Simulation summary

rev-vdW-DF2 predicts that AlF/W(110) has a minimum bond length from adsorbed-species aluminum to surface tungsten of 2.63 Å and an aluminum–fluorine bond length in the adsorbate of 1.66 Å.